Calculated properties

Within HSE06-D3(BJ)//r2SCAN+rVV10, the reaction NH3(g) + CH3* → NH2* + CH4(g) (exchange with a surface group; the molecule's H atom bonds to the surface group's C atom, and the rest of the molecule stays on the surface) at a surface B atom next to Ga on otherwise H-covered GaN(0001) (H on three top atoms in four, a neighbouring Ga bears H, 1.05 nm² cell) (remark: not checked against measurements) is found to have an activation energy from the adsorbed state of 2.05 eV, a transition state energy with respect to the isolated reactants of 0.13 eV and an Ea,rev (from adsorbed products) of 1.21 eV. Within rev-vdW-DF2//r2SCAN+rVV10, the reaction MoCl5 → MoCl4* + Cl* at a full inhibitor layer of (dimethylamino)trimethylsilane (bound by SiMe3(NMe2) → SiC5H14N* + ½ H2; 2.0 per nm²) on pristine W(110) (1.48 nm² surface unit cell) (remark: not checked against measurements; from a constrained structure, not a true saddle; its electronic state is in doubt; the inhibitors move aside, over an unknown barrier) is found to have an activation barrier from the adsorbed state of 0.19 eV. The reaction Si2H5* → SiH2* + SiH3* (decomposition of an adsorbed fragment; the group's SiH3 moves to a surface Si atom that is three or more bonds from its site, and its Si atom bonds to a surface Si atom that is two bonds from its site) at the two atoms of one dimer (Si-Si2H5 and Si-H) on otherwise unpassivated Si(001)-(2×1) (surface cell area 2.36 nm²) was studied in rev-vdW-DF2//r2SCAN+rVV10 (remark: r2SCAN+rVV10 missed its lab check on barriers; a state with two lone dangling bonds may have a lower, spin-polarized form; other bonds change too), where its activation barrier equals 1.42 eV and its ΔE‡_rev equals 1.82 eV. The reaction O-HfBr3* + H2S → O-HfBr2(SH)* + HBr (co-reactant's ligand exchange; following O-H* + HfBr4 → O-HfBr3* + HBr; the grafted Hf is bonded to one O and one OH of the surface) on SiO₂(101) surface (α-cristobalite) bearing 4.9 OH/nm² as single silanols (surface cell area 1.63 nm²) was studied in RPBE//r2SCAN+rVV10 (remark: r2SCAN+rVV10 missed its lab check on barriers), where its activation energy from the adsorbed state equals 0.88 eV, its transition state energy with respect to the isolated reactants equals 0.90 eV, its Ea,rev (from adsorbed products) equals 0.27 eV and its overall energy barrier including desorption (largest rise from any state to a later one) equals 0.90 eV. The reaction N-H* + Si(nPr)(OMe)3 → N-Si(nPr)(OMe)2* + MeOH (Si(nPr)(OMe)3 = trimethoxy(propyl)silane) on amorphous Si₃N₄ film surface with NH₂ and NH site densities of 4.3 and 4.3 nm⁻², respectively (1.16 nm² surface unit cell) was studied in ωB97M-V//r2SCAN+rVV10 (remark: r2SCAN+rVV10 missed its lab check on barriers; its edge-sharing tetrahedra may be unusually reactive; one patch of a glass that a learned potential made; the slab has a lower form), where its activation barrier from the adsorbed state equals 1.48 eV and its TS energy relative to separated reactants equals 0.47 eV. Within rev-vdW-DF2//r2SCAN+rVV10, the etch step NF3(g) → F (on 2 Cu) + NF2 (on 3 Cu) (NF3 breaking its N-F bond) on pristine Cu(100) surface (surface unit cell of 1.01 nm²) (remark: not checked against measurements) is found to have an activation energy from the adsorbed state of 0.13 eV, a TS energy relative to separated reactants of 0.02 eV, an activation barrier in the reverse direction of 2.07 eV and an overall energy barrier (largest energy rise from any state to any later state) of 0.13 eV. The reaction SiH2* → SiH* + H* (decomposition of an adsorbed fragment; the group's H moves to a surface Si atom that is two bonds from its site) bridging the two atoms of one dimer (Ge and Ge) on otherwise unpassivated Si(001)-(2×1) (surface cell area 2.36 nm²) was studied in rev-vdW-DF2//r2SCAN+rVV10 (remark: r2SCAN+rVV10 missed its lab check on barriers; the path was followed in a higher electronic state), where its activation barrier equals 0.89 eV and its ΔE‡_rev equals 0.83 eV. Within optB88-vdW//r2SCAN+rVV10, the reaction [C6H17N2Si]* + Mo(PhEt)2 → [C6H17N2Si]Mo(PhEt)* + PhEt (Mo(PhEt)2 = bis(ethylbenzene)molybdenum) at a full inhibitor layer of bis(dimethylamino)dimethylsilane (bound by SiMe2(NMe2)2 → SiC6H17N2* + ½ H2; 2.0 per nm²) on pristine Mo(110) (1.54 nm² surface unit cell) (remark: not checked against measurements; an unconfirmed saddle) is found to have an activation barrier from the adsorbed state of 2.54 eV. Within RPBE//r2SCAN+rVV10, the reaction S-H* + SiMe3(NMe2) → S-SiMe3* + HNMe2 (first ligand exchange) on zinc-blende ZnS(110), with one H2S for each top Zn, a third of them split into SH and H (surface cell area 1.22 nm²) (remark: r2SCAN+rVV10 missed its lab check on barriers; a barrierless path may exist; a higher saddle may lie on the way; a lower path may exist; the reference surface relaxed to a lower form; the saddle covers only a later part of the step) is found to have an activation energy from the start of the reaction path of 3.11 eV, a transition state energy with respect to the isolated reactants of 3.21 eV, an Ea,rev (from adsorbed products) of 1.14 eV and an overall energy barrier including desorption (largest rise from any state to a later one) of 3.21 eV. The reaction SnCl4 → SnCl3* + Cl* on Ge(100)-(2×1):H with one H per dimer atom (1.28 nm² surface unit cell) was studied in optB88-vdW//r2SCAN+rVV10 (remark: r2SCAN+rVV10 missed its lab check on barriers; a lower path may exist), where its activation barrier from the adsorbed state equals 1.19 eV and its TS energy relative to separated reactants equals 0.66 eV. The etch step *Hf + *OH + HCl(g) + H2O(g) → *Hf-Cl + H2O(g) + H2O(g) (HCl turning OH into H2O, with H2O as the proton's relay) on aminated m-HfO₂(001) (3.8 bridging NH₂/nm², 3.8 bridging OH/nm²) (surface unit cell of 1.06 nm²) was studied in rev-vdW-DF2//r2SCAN+rVV10 (remark: not checked against measurements; a barrierless path may exist; the surface is metastable, as it has a lower form), where its activation energy from the adsorbed state equals 0.04 eV and its TS energy relative to separated reactants equals -0.68 eV. Within r2SCAN+rVV10, the reaction O-H* + HfCl4 → O-HfCl3* + HCl (first ligand exchange) on AlN(101̄0) surface with every top-layer Al capped by one OH and every top-layer N capped by one H (surface cell area 0.93 nm²) (remark: this method missed its lab check on barriers; a lower path may exist) is found to have an activation energy from the adsorbed state of 1.30 eV and a transition state energy with respect to the isolated reactants of -1.14 eV. Within rev-vdW-DF2 on r2SCAN+rVV10 geometries, the reaction Si-H + NH3 → Si-NH2 + H2 of one molecule with one Si-H bond in a-SiN:H with 20 at.% H (Si₄₄N₆₂H₂₆ model) (at the bond with the most stable TS found) (remark: barely checked against measurements; the glass is a bond-switching model; probably about 0.2 eV too low, to judge by coupled cluster on molecules) is found to have a reaction barrier measured from the molecule's most stable state beside the bond of 1.42 eV. Within rev-vdW-DF2//r2SCAN+rVV10, the reaction C2H2(g) → C2H2* (addition to dangling bonds; one C atom bonds to each site) at two neighbouring top atoms (bare C and bare C) on otherwise hydrogen-terminated diamond(111) (surface cell area 0.88 nm²) (remark: r2SCAN+rVV10 missed its lab check on barriers; a spin crossing wasn't calculated; its electronic state is in doubt) is found to have an activation energy from the adsorbed state of -0.10 eV, a ΔE‡_rev of 4.20 eV and an overall activation energy, largest rise from any state to a later one of 0.00 eV. The reaction WOCl4 → WOCl3* + Cl* (with one of the surface's O pulled off it and onto the W in the product's settled form) on a-Al₂O₃ with an OH site density of 7.2 sites/nm² (1.11 nm² surface unit cell) was studied in ωB97M-V//r2SCAN+rVV10 (remark: r2SCAN+rVV10 missed its lab check on barriers; a higher saddle may lie on the way; includes a surface proton's move; one patch of a glass that a learned potential made; other bonds change too; the slab has a lower form), where its activation barrier from the adsorbed state equals 0.64 eV. Within optB88-vdW//r2SCAN+rVV10, the reaction RuCp2 → C10H9Ru* + H* (by C-H scission, on the surface's metal atoms; RuCp2 = bis(cyclopentadienyl)ruthenium) at a full inhibitor layer of aniline (bound by aniline → C6H6N* + ½ H2; 4.5 per nm²) on pristine (100) surface of TiN (1.78 nm² surface unit cell) (remark: not checked against measurements; from a constrained structure, not a true saddle; its electronic state is in doubt) is found to have an activation barrier from the adsorbed state of 3.82 eV. Within optB88-vdW//r2SCAN+rVV10, the reaction BuSH → SH* + C4H9* (BuSH = butanethiol) on pristine Ta(110) (1.23 nm² surface unit cell) (remark: r2SCAN+rVV10 missed its lab check on barriers; a lower path may exist) is found to have an activation barrier from the adsorbed state of 0.62 eV and a TS energy relative to separated reactants of -1.15 eV. Within rev-vdW-DF2//r2SCAN+rVV10, the reaction AcOH → OAc* + H* (by O-H scission; AcOH = acetic acid) on a-Ta₂O₅ with an OH site density of 4.7 sites/nm² (1.27 nm² surface unit cell) (remark: r2SCAN+rVV10 missed its lab check on barriers; one patch of a glass that a learned potential made; the slab has a lower form) is found to have an activation barrier from the adsorbed state of 0.32 eV and a TS energy relative to separated reactants of -1.10 eV. The reaction SiH3* → SiH2* + H* (decomposition of an adsorbed fragment; the group's H moves to a surface C atom that is two bonds from its site) at two neighbouring atoms of a step's edge (C-SiH3 and bare C) on otherwise hydrogen-terminated 4H-SiC(0001) surface with steps one bilayer high (surface cell area 2.62 nm²) was studied in ωB97M-V//r2SCAN+rVV10 with a CCSD(T) cluster correction (remark: r2SCAN+rVV10 missed its lab check on barriers), where its activation barrier equals 0.83 eV and its ΔE‡_rev equals 1.61 eV. The reaction GeH4(g) → GeH3* + H* (dissociative adsorption; GeH3 goes to the Ga atom and H to the N atom) at two bonded surface atoms (bare Ga and bare N) on bare GaN(112̄0) (1.14 nm² surface cell) was studied in rev-vdW-DF2//r2SCAN+rVV10 (remark: r2SCAN+rVV10 missed its lab check on barriers), where its activation energy from the adsorbed state equals 0.64 eV, its ETS relative to the separated reactants equals 0.21 eV, its barrier ΔE‡ to the back reaction equals 1.77 eV and its overall activation energy (maximum energy increase from any state to any later state) equals 0.69 eV.